First-principles data

Compound; Symmetry; Case; Functional; Result; experimental value
(110)-oriented cubic NPt2Zr4 surface; Fd-3m; -; r²SCAN; E_surf 2.18 J/m^2; -
cubic CaF8Rb6; Fm-3m; -; r²SCAN, Reuss's bound at 300 K; bulk modulus in the Reuss approximation at T = 300 K from the r2SCAN meta-GGA 25.5 GPa; -
Hg2VO3; P-1; -; r²SCAN; "mass per unit volume 8.31 g cm⁻³; E_compound − E_competing phases 7 meV atom⁻¹; E_coh 3.92 eV/atom"; -
tetragonal LiNiO2; I41/amd; -; r²SCAN+U; total magnetic moment per atom 0.25 μB per atom; -
orthorhombic ordered PbI1.5Cl0.5; Pmn21; -; rev-vdW-DF2; ΔHf -0.78 eV/atom; -
cubic Br2Ra; Fm-3m; -; r²SCAN; "mass per unit volume 5.18 g cm⁻³; E_compound − E_competing phases -869 meV atom⁻¹; E_coh 3.87 eV/atom"; Br2Ra (Pnma): density = 5.79 g/cm³
(111)-oriented tetragonal Ga4Sb3Sn surface; I-42m; -; r²SCAN; E_surf 0.62 J/m^2; -
orthorhombic Ir2O4Sr; Pnma; -; a learned potential, quasi-harmonic to first order, on a structure that the potential relaxed and DFT didn't; "average linear thermal expansion coefficient at 300 K (machine-learning potential) 5.9 ×10⁻⁶ K⁻¹; average linear CTE (300–1000 K, MLIP) 7.3 ×10⁻⁶ K⁻¹; MLIP-predicted mode-averaged Gruneisen parameter at T = 300 K 1.32; (∂P/∂T)_V at 300 K from a machine-learned interatomic potential 3.55 MPa/K; linear thermal expansion coefficient along the a axis at 300 K from a machine-learning potential 10.7 ×10⁻⁶ K⁻¹; b-axis CTE at 300 K (ML potential) 2.9 ×10⁻⁶ K⁻¹"; -
tetragonal B4CW5; P-4m2; -; r²SCAN; B0 363 GPa; -
trigonal CdPb2S3; P-3m1; carriers: both; HSE06 with spin-orbit coupling where it matters, averaged at 300 K, over all directions; ⟨mh*⟩ (HSE06) 0.38 mₑ; -
hexagonal HfSiTi; P-62m; -; r²SCAN; "phonon contribution to the resistivity at T = 300 K along the best-conducting axis 13.41 μΩ·cm; ratio of the largest to the smallest principal resistivity 4.35; r2SCAN electron-phonon resistivity at 77 K in the Ziman approximation 3.08 μΩ·cm; phonon-limited temperature coefficient of resistivity α (r2SCAN, 300 K) 0.396 % per K; Drude relaxation time at 300 K (r2SCAN) 22.3 fs; r2SCAN plasma frequency 2.82 eV"; -
orthorhombic BeTc; Pmma; -; GGA-PBEsol; total magnetic moment per atom 0.00 μB per atom; -